DFT results

| Crystal | System | Method | Remark | Areal density of Mg(film)–Ta(electrode) contacts [per nm²] | Length of the shortest contact between magnesium in the film and tantalum in the electrode [Å] | Mean interfacial bond length between film Mg and electrode Ta [Å] |
|---|---|---|---|---|---|---|
| shorted thin-film capacitor of wurtzite-structured Zn$_{0.67}$Mg$_{0.33}$O(0001) with N-terminated TaN(111) as top and bottom electrodes | 8 cation planes thick, ordered alloy with zigzag chains of the rarer cation, rock-salt TaN strained to fit the film, abrupt single-domain model, at the interface that the polarization points away from | r²SCAN+rVV10 | not checked against measurements; an electrode reconstructed | 3.7 | 2.96 | 2.96 |